{"formula": "Ag3Pd3Cd2", "sg": "Fmmm", "xc": "r2SCAN", "density of states within about 0.4 eV of the Fermi level [states/eV per atom]": 0.241}